Calculated properties

BaSrIn6 (space group Pmm2, no. 25)
functional: DFT-r2SCAN
imaginary part of the interband dielectric function at 3 eV: 15
imaginary part of the interband dielectric function at 5 eV: 3.1

PrTbNBr3 (space group C2/m, no. 12)
functional: r2SCAN+rVV10
electron effective mass along [010]: 0.93 m0
conduction-band effective mass at 11° from the a axis: 1.4 m0
electron effective mass at 11° from the normal to the ab plane: 4.0 m0

Ba4PdIn (space group C2/c)
functional: DFT-r2SCAN
NN Ba–Pd separation: 3.36 Å
NN Ba–In separation: 3.60 Å

SrMnPoO6 (space group P312, no. 149)
functional: DFT-r2SCAN
energy offset ΔE to the next same-spin valence band: 0.07 eV

NaLiPuBr6 (space group P-31c, no. 163)
functional: r2SCAN+rVV10
hole eff. mass (ab plane): 7.7 m0
c-axis hole mass mh,c: 1.6 m0

CaRhAg (space group Imma, no. 74)
functional: DFT-r2SCAN
bulk modulus: 97 GPa

C8H8AgF3N4O3S (space group P-1, no. 2)
functional: r2SCAN+rVV10
mean Bader atomic volume of fluorine: 14.5 Å3

C12H2AgBr2N4 (space group P-1, no. 2)
functional: r2SCAN+rVV10
1s orbital population per H atom (occupied states): 0.6
occupied H 1s band centre relative to the VBM: -6.66 eV
4p orbital population per Br atom (occupied states): 4.9
occupied Br 4p band centre relative to the VBM: -3.31 eV